First-principles data

[harmonic transition-state theory on r2SCAN+rVV10//rev-vdW-DF2] the reaction Ni(tmeda)Cl2* + AlH3* → Ni(tmeda)Cl* + AlH3Cl* on Al-terminated Ni2Al3(10-11), tmeda: tetramethylethylenediamine (remark: the same calculation in rev-vdW-DF2 missed its lab check on barriers; an earlier saddle may be higher): log10 of the site-normalized forward rate constant in s⁻¹ at unit coverages, 200 °C = 5.1, log10 of the site-normalized forward rate constant in s⁻¹ at unit coverages, 300 °C = 6.5, log10 of the site-normalized forward rate constant in s⁻¹ at unit coverages, 400 °C = 7.4, 300 °C reverse rate constant per site at unit coverages, log10(k/s⁻¹) = 2.1
[hybrid DFT (HSE06)] C interstitial near the amorphous Al2O3/amorphous InGaZn4O7 interface, in a-Al2O3, 2.0 Å from interface 2, bonded to 1 Al + 2 O for q = +2 and 2 Al + 1 O for q = 0 (remark: one site in one model; includes a wider rearrangement of the stack; not converged with the cell's size; this method missed its lab check): effective U for charge state +1 = -1.57 eV